compound	space group	functional	remark	result
P6/mmm HfB2(10-11) with a P21/m Ir4Si5(001) overlayer	-	r²SCAN+rVV10	-	work of separation W_sep 3.46 J/m2; closest atomic contact across the interface 1.97 Å; work function of the film minus that of the substrate 0.694 eV
P-3m1 CaMg2Sb2(0001) with a Pbcn W2C(010) overlayer	-	r²SCAN+rVV10	-	closest atomic contact across the interface 2.15 Å; dipole-induced potential shift at the interface 1.20 eV
NiAl(110) on ZrO2(210) (polar orthorhombic hafnia structure)	-	r²SCAN+rVV10 with HSE06 band edges	-	Schottky barrier Φn 1.82 eV
film of Fd-3m Si(111) on P21/m PbTi3O7(001)	-	r²SCAN+rVV10 with HSE06 band edges	-	VBO (film − the substrate) 2.41 eV; CBO (film − the substrate) 0.244 eV
C2/c CaGa4O7(110) with a Fm-3m Pb(100) overlayer	-	r²SCAN+rVV10	this method failed a lab check: work of separation	work of separation W_sep 0.984 J/m2
Cr3Si on CdS(000-1)	-	r²SCAN	-	interface energy per unit area 1.56 J/m2
Sc2Cu2Sr3O5S2	I4/mmm	TASK	-	calculated min. direct gap minus Eg (TASK mGGA) 0.00 eV
I-42d CuGaSe2(101) with an Im-3m Ta(110) overlayer	-	r²SCAN+rVV10	-	closest atomic contact across the interface 2.52 Å; dipole-induced potential shift at the interface 0.192 eV
Pbca PdSe2(001) with a P6/mmm TiB2(10-12) overlayer	-	r²SCAN+rVV10	this method failed a lab check: work of separation	work of separation W_sep 2.74 J/m2
film of R-3m NaHoS2(0001) on P-3m1 MgAl2C2(0001)	-	r²SCAN+rVV10 with HSE06 band edges	4f levels left out	VBO (film − the substrate) -0.0682 eV; CBO (film − the substrate) 0.516 eV
R-3c GaF3(10-14) on R-3m LaSb5O12(10-14)	-	r²SCAN+rVV10 with HSE06 band edges	-	VBO (film − the substrate) -3.16 eV; CBO (film − the substrate) -0.107 eV
Fm-3m PbS(100) with a P63/mmc V2AlC(0001) overlayer	-	r²SCAN+rVV10	this method failed a lab check: work of separation	work of separation W_sep 3.10 J/m2
C2/c SrSiO3(10-1) with a P63/mmc TaS2(0001) overlayer	-	r²SCAN+rVV10 with HSE06 band edges	this method failed a lab check: a barrier's change between two metals on one substrate	Schottky barrier Φn 3.63 eV; Schottky barrier Φp 2.82 eV
Pm-3m YPt3(100) with a Pm-3m NbO(100) overlayer	-	r²SCAN+rVV10	-	work of separation W_sep 5.39 J/m2; closest atomic contact across the interface 2.66 Å; work function of the film minus that of the substrate -2.33 eV
Nb(110)/1L WS2 contact	-	r²SCAN+rVV10 with HSE06 band edges	this method failed a lab check: a barrier's change between two contacts, against spectra	Schottky barrier Φn 0.803 eV; Schottky barrier Φp 1.26 eV
I4/mcm Ba3TiS5(001) with a Fm-3m Ag(100) overlayer, coincidence cell 2	-	r²SCAN+rVV10	this method failed a lab check: work of separation	work of separation W_sep 0.803 J/m2
Nb(110) on CaZrO3(001) (orthorhombic perovskite structure)	-	r²SCAN+rVV10	-	interface distance d_int 1.50 Å
junction between In0.4375Ga0.5625Sb and Al0.875Ga0.125Sb, (001) orientation, at the in-plane lattice constant of GaSb	-	HSE06+SOC	-	CBO (second layer − the first layer) 0.549 eV; VBO (first layer − the second layer) 0.519 eV; calculated energy gap of the first layer 0.326 eV; calculated energy gap of the second layer 1.39 eV
P63/mmc Zr2InN(0001) on P42/mnm TiO2(110)	-	r²SCAN+rVV10	this method failed a lab check: work of separation	work of separation W_sep 3.60 J/m2
Aurivillius-phase Ta2Bi2CaO9	Cmc21	HSE06	-	calculated E_gap 4.21 eV
film of P3121 GeO2(10-10) on P63/mmc K3P(0001)	-	r²SCAN+rVV10 with HSE06 band edges	-	VBO (film − the substrate) -4.44 eV; CBO (film − the substrate) 0.116 eV
I41/amd HfSiO4(110) on C2/m MgV2O6(001)	-	r²SCAN+rVV10 with HSE06 band edges	-	VBO (film − the substrate) -0.177 eV; CBO (film − the substrate) 3.13 eV
Pnma Ba3GeO(010) with a Fm-3m Al(111) overlayer	-	r²SCAN+rVV10 with HSE06 band edges	this method failed a lab check: a barrier's change between two metals on one substrate	Schottky barrier Φn 0.565 eV; Schottky barrier Φp 0.0149 eV
Fm-3m YH2(111) with a Fm-3m Ni(111) overlayer	-	r²SCAN+rVV10	-	work of separation W_sep 2.70 J/m2; closest atomic contact across the interface 1.61 Å; work function of the film minus that of the substrate 2.08 eV